HgFeF₄ [I4/mcm]; PBE+U; net spin moment 0.00 μB per atom
Fe₄CoPt₃ [I4/mmm], +2.4% biaxial strain in the (001) plane, other dimensions held; DFT-PBE; net spin moment 1.79 μB per atom
CoAgCuAl [I4̄m2]; r2SCAN+rVV10; net spin moment 0.00 μB per atom
Fe₃TeO₆ [R3]; DFT-PBE; net spin moment 0.42 μB per atom